DFT (r2SCAN) predicts that amorphous Sn0.73Al0.15Ga0.12O1.865 (remark: a learned potential made the glass) has a DC dielectric constant of 14.711.

hybrid DFT (HSE06) gives amorphous SiMgTiOxNy (Si:Mg:Ti = 61:29:10, O:N = 69:31) (remark: a learned potential made the glass) a theoretical E_gap (incl. tail states) of 3.456 eV.

r²SCAN+rVV10 predicts that amorphous Ti55Hf45 oxide (remark: a learned potential made the glass; this method failed its lab check; its conductivities tend to be low) has a thermal conductivity (Allen-Feldman, 600 K) of 1.14 W m⁻¹ K⁻¹.

r²SCAN+rVV10 gives amorphous LaMgSrOxNy (La:Mg:Sr = 80:12:8, O:N = 94:6) (remark: a learned potential made the glass) an average Born effective charge of La of 3.96 e, an average Born effective charge of Mg of 1.92 e, an average Born effective charge of N of -3.24 e, an average Born effective charge of O of -2.62 e and an average Born effective charge of Sr of 2.50 e.

r²SCAN+rVV10 predicts that amorphous Zn58Ga24Si18 oxide (remark: a learned potential made the glass; this method failed its lab check; its conductivities tend to be low) has a thermal conductivity (Allen-Feldman, 100 K) of 0.430 W m⁻¹ K⁻¹, a thermal conductivity (Allen-Feldman, 150 K) of 0.542 W m⁻¹ K⁻¹, a thermal conductivity (Allen-Feldman, 200 K) of 0.613 W m⁻¹ K⁻¹, a thermal conductivity (Allen-Feldman, 250 K) of 0.661 W m⁻¹ K⁻¹, a thermal conductivity (Allen-Feldman, 400 K) of 0.735 W m⁻¹ K⁻¹ and a thermal conductivity (Allen-Feldman, 500 K) of 0.759 W m⁻¹ K⁻¹.

r²SCAN+rVV10 gives amorphous Si0.06Sb0.23Te0.6S0.11 (remark: a learned potential made the glass) a dens. of 5.331 g/cc, a tensile modulus of 19.954 GPa, an average atomic coordination of 2.558, a mean bond length ⟨d⟩ of 2.747 Å and an energy of formation from the elements of -0.056 eV atom⁻¹.

r²SCAN+rVV10 gives amorphous Ge0.31Te0.69 (remark: a learned potential made the glass) a mass density ρm of 5.40 g/cc.

r²SCAN+rVV10 predicts that amorphous GeSb2Te4 (remark: a learned potential made the glass; its conductivities tend to be high) has a Cahill minimum lattice thermal conductivity at 300 K of 0.25 W m⁻¹ K⁻¹, a Cahill–Pohl κ_min in the high-temperature limit of 0.25 W m⁻¹ K⁻¹, a speed of sound (longitudinal) of 2.27 km s⁻¹ and a transverse sound velocity of 1.21 km s⁻¹.

r²SCAN+rVV10 predicts that amorphous Al41Si32Ba27 oxynitride with 19% N (remark: a learned potential made the glass) has an electronic contribution to the dielectric constant of 2.99 and a relative permittivity εr (static) of 9.68.

r²SCAN+rVV10 gives amorphous HfSrOxNy (Hf:Sr = 72:28, O:N = 71:29) (remark: a learned potential made the glass) a harmonic specific heat at 100 K of 0.130 J/g·K, a harmonic specific heat at 150 K of 0.184 J/g·K, a harmonic specific heat at 200 K of 0.225 J/g·K, a harmonic specific heat at 250 K of 0.255 J/g·K, a harmonic specific heat at 300 K of 0.277 J/g·K and a harmonic specific heat at 400 K of 0.305 J/g·K.

DFT (r2SCAN) predicts that amorphous Al0.5La0.3Y0.13Ti0.07O1.535 (remark: a learned potential made the glass) has a DC dielectric constant of 15.924.

r²SCAN+rVV10 gives amorphous Al67Li20Ti13 oxide (remark: a learned potential made the glass; this method failed its lab check; its conductivities tend to be low) a thermal conductivity (Allen-Feldman, 600 K) of 1.70 W m⁻¹ K⁻¹.